Computed values

With r²SCAN, we obtain for interstitial sodium atom at the Frank partial dislocation bounding an extrinsic stacking fault in Si (#227) (Burgers vector 1/3⟨111⟩, line along ⟨110⟩, fault plane (111), core structure: 5/7 ring, with every atom fourfold, one defect per 15.4 Å of line) (remark: this method missed its lab check) an Eb to the dislocation (q = +1, Eb > 0 attractive) of 1.10 eV.
Calculations on N_Si at a 30° Si-core Shockley partial on the (0001) basal plane of SiC (#186) (4H polytype, Burgers vector 1/3⟨1-100⟩, line along ⟨11-20⟩, glide plane (0001), core structure: glide set, with its core atoms paired along the line, one defect per 12.3 Å of line) with HSE06 on r²SCAN geometries (remark: the same calculation in r2SCAN missed its lab check in Si) yield a binding energy to the dislocation (positive = attractive) at a Fermi level 0.72 eV above the VBM of 2.88 eV and a binding energy to the dislocation (positive = attractive) at a Fermi level 2.96 eV above the VBM of 3.40 eV.